Simulation summary

At the PET-OMat-S (machine-learned potential) level, the strontium hafnium nickel oxide Sr₂HfNiO₆ (P4/mmm) (-2.25% biaxial (110) strain at constant perpendicular cell length) shows a strain energy of 13.81 meV/atom and a mean in-plane normal stress in the tension-positive convention of -7.986 GPa.

According to PBEsol, rhombohedral BaBiO3 (R-3) (+2.4% shear strain between [0001] and [11-20]) (remark: doubtful: the cells may differ in a second way, such as a distortion that only some of them made, so their differences needn't come from the stated change) has a strain energy of -0.136 meV/atom.

According to MACE-MPA-0 (machine-learned potential), Y2Co6Al3B (P-6m2) (-3% uniaxial strain along [0001]) has a strain energy of 6.213 meV/atom and a longitudinal stress in uniaxial tension (+) or compression (−) of -4.706 GPa.

According to SevenNet-l3i5 (machine-learned potential), intermetallic La₆FeCoSn₂ (I4mm) (uniaxial strain ε = -1% along [100]) (remark: doubtful) has a strain energy of 0.320 meV/atom and a longitudinal stress in uniaxial tension (+) or compression (−) of -0.341 GPa.